First-principles data

r²SCAN run on BaSc2Sn3 (P6/mmm) finished: volume = 28.7 Å³/atom
r²SCAN run on CuMgMo2N3 (R-3m) finished: calculated E_gap = 0.00 eV